First-principles data

At the r2SCAN+D3(BJ) level, HfSeH<sub>2</sub> (R-3m, no. 166) shows a theoretical E<sub>g</sub> of 0.93 eV.